{"compound": "Fr₃Ag₃Sb₂", "space_group": "R3̄m", "method": "PET-MAD-S 1.6 (machine-learned potential)", "elastic constant C44 [GPa]": 3.89, "Poisson's ratio (Hill average)": 0.365, "longitudinal speed of sound in a polycrystal [km/s]": 1.824, "transverse speed of sound in a polycrystal [km/s]": 0.842, "elastic Debye temperature [K]": 83.07}
{"compound": "Ni3CuAl2", "space_group": "P4/mmm", "method": "TM", "density of states within about 0.4 eV of the Fermi level [states/eV per atom]": 0.481}